Ca-Pd-Au compound CaPd6Au5 (Immm, No. 71); r2SCAN; density of electronic states at εF: 0.31 per eV per atom
BaLa2TeO7 (P21/c, No. 14); HSE06; calculated VBM–CBM gap: 4.98 eV
CaGeTe2 (Pm, No. 6); r2SCAN+rVV10 shifted to the HSE06 gap; calculated absorption edge offset above Eg: 0.07 eV; E_onset (direct absorption, α = 10/μm): 1.52 eV; direct optical absorption coefficient α at λ = 589 nm: 33 per μm; ideal solar conversion efficiency of a 0.5 micron thick PV cell without phonon-assisted absorption: 31.4 %
Ca3Pd4Si2 (calcium palladium silicide) (C2/m, No. 12); r2SCAN; palladium 4d occupation number per atom: 9.5; palladium 4d band centre (filled states only, Fermi level at zero): -3.42 eV; silicon 3p occupation number per atom: 3.2; silicon 3p band centre (filled states only, Fermi level at zero): -3.13 eV
KAcTeSe (R3m); r2SCAN+rVV10; mean atomic volume: 37.2 Å³/atom
FrK2Sc(PO4)2 (P-3m1, No. 164); r2SCAN shifted to the HSE06 gap; refractive index in the long-wavelength limit: 1.67; ε_inf: 2.79; real refractive index (589 nm): 1.69; optical birefringence (λ → ∞): 0.013; optical anisotropy Δn (589 nm): 0.014; Abbe's number: 61
W-Pt-Ga compound WPt9Ga2 (P4/mmm, No. 123); r2SCAN; ħω_p (intraband, unscreened): 2.63 eV; minimum Drude plasma frequency over polarization directions: 1.84 eV; absorptance averaged over the solar spectrum in the opaque limit: 40 %; visible transmittance T_vis at a film thickness of 10 nm: 10 %; energy width ΔE of the hyperbolic window: 0.00 eV; mean interband ε″ (800–2500 nm): 37
Ca2RhN2 (calcium rhodium nitride) (I4/mmm, No. 139); r2SCAN; reflectance at 450 nm: 47 %; reflectance at 550 nm: 47 %; reflectance at 633 nm: 39 %; reflectance at 650 nm: 38 %
Zn-Ga-Al compound Zn3GaAl12 (P4/mmm, No. 123); r2SCAN; L* (CIELAB colour): 95; colour parameter a*: -1; CIELAB b* (+ yellow, − blue): -2; C*: 2
Co-Ir compound Co3Ir (Cmmm, No. 65), recoil-free γ-ray resonance absorption by iridium-193; r2SCAN; Ir isomer shift δ (vs. Ir metal): 0.88 mm/s
Nb-In-Sn compound Nb12InSn3 (Pmmm, No. 47); r2SCAN; worst-axis ρ0λ: 12.1 ×10⁻¹⁶ Ω m²; charge-current spin polarization Pj: -14 %
Sr2ZnNbO6 (strontium zinc niobium oxide) (C2/m, No. 12); r2SCAN; calculated energy gap for the semiconducting spin direction: 4.21 eV
Mg-Au-Zn compound MgAuZn4 (F-43m, No. 216); r2SCAN; Bader partial charge averaged over Mg sites: 1.60 e; Bader partial charge averaged over Au sites: -1.03 e; Bader partial charge averaged over Zn sites: -0.14 e
Pd8ZnBi2 (C2/m); r2SCAN; worst-axis ρ0λ: 19.5 ×10⁻¹⁶ Ω m²
Na2Th(PO4)2 (C2/c); HSE06; calculated direct band gap: 6.90 eV; calculated SOC-corrected band gap: 6.91 eV; calculated direct band gap with SOC: 6.91 eV
LuICl2 (C2/m, No. 12); HSE06; calculated direct band gap: 4.85 eV; calculated SOC-corrected band gap: 4.40 eV; calculated direct band gap with SOC: 4.62 eV
Na2Cu2MnS4 (C2/m); r2SCAN; electric field gradient Vzz at Na: -0.37 ×10²¹ V/m²; ηQ(Na): 0.25; absolute value of eQV_zz/h at the sodium nucleus: 0.928 MHz; highest Na NQR frequency: 0.469 MHz; electric field gradient Vzz at Cu: -3.69 ×10²¹ V/m²; ηQ(Cu): 0.79
Sr2Pt (Pnnm); r2SCAN; ħω_p (intraband, unscreened): 1.60 eV; minimum Drude plasma frequency over polarization directions: 1.52 eV; lowest volume plasmon energy Ep: 7.02 eV; plasmonic quality factor −ε1/ε2 at 633 nm: 0.63; absorptance averaged over the solar spectrum in the opaque limit: 50 %; visible transmittance T_vis at a film thickness of 10 nm: 50 %
V-Au-Al compound VAu8Al2 (Cm, No. 8); r2SCAN; mean atomic volume: 17.4 Å³/atom
V4Mn5Si (vanadium manganese silicide) (P4/mmm, No. 123); r2SCAN; calculated VBM–CBM gap: 0.00 eV
Cu2InGaS4 (copper indium gallium sulfide) (I-42m, No. 121); r2SCAN; ratio of bulk modulus to shear modulus: 2.47; speed of sound (longitudinal): 5.18 km s⁻¹; transverse wave speed cT: 2.65 km s⁻¹; Debye velocity: 2.97 km s⁻¹; Debye temperature θD: 327 K; amorphous limit of the lattice thermal conductivity: 0.80 W m-1 K-1
BaDy2NiO5 (barium dysprosium nickel oxide) (Immm, No. 71); r2SCAN+U; electron effective mass m*: 0.77 mₑ
Y-Al compound Y2Al3 (Cmce, No. 64); r2SCAN; electric field gradient Vzz at Y: -1.30 ×10²¹ V/m²; ηQ(Y): 0.83
CaAu(SeO3)2 (C2/c, No. 15); r2SCAN; electron effective mass along b: 4.7 mₑ
C13H14AgClN2O4S2 (P-1, No. 2); r2SCAN+rVV10; shortest C–H bond length: 1.08 Å; shortest C–N bond length: 1.34 Å; shortest O–Cl bond length: 1.44 Å; shortest C–S bond length: 1.74 Å; shortest Ag–N bond length: 2.18 Å
BaPdBiSb (barium palladium bismuth antimonide) (Cmcm, No. 63); r2SCAN+rVV10; real part ε1 of the complex permittivity for 633 nm light: -1.3; Im(ε) at 633 nm: 11
Sr2InGeS5 (Cmc21, No. 36); r2SCAN; mean atomic volume: 23.7 Å³/atom
K4Ac3NpS8 (potassium actinium neptunium sulfide) (R-3m, No. 166); r2SCAN+rVV10; valence band effective density of states Nv at room temperature: 2.9e+20 cm^-3; spacing between the uppermost valence band and the next one of like spin: 0.00 eV; absolute VBM↑–VBM↓ separation: 1.71 eV
BiTiO3Cl (C2/m, No. 12); HSE06; calculated direct band gap: 4.07 eV; calculated SOC-corrected band gap: 3.44 eV; calculated direct band gap with SOC: 3.69 eV
CrO3 (P21/c); r2SCAN+rVV10; mean Bader atomic volume of chromium: 7.4 Å³; mean Bader atomic volume of oxygen: 16.6 Å³
C4H14MnN8O6 (P-1, No. 2); r2SCAN+rVV10; stiffness matrix element C45: -5.6 GPa; stiffness matrix element C46: 0.6 GPa; stiffness matrix element C56: 1.8 GPa
C16H14Cl2N2 (P-1); r2SCAN+rVV10; Bader partial charge averaged over C sites: 0.13 e; Bader partial charge averaged over H sites: 0.05 e; Bader partial charge averaged over N sites: -1.15 e; Bader partial charge averaged over Cl sites: -0.27 e